First-principles data

Task: estimate the r2SCAN meta-GGA result for the (101) tetragonal BaIr$_2$B$_2$ surface (I4/mmm) (thickness t = 11.1 Å).
Answer: electron work function 4.3 eV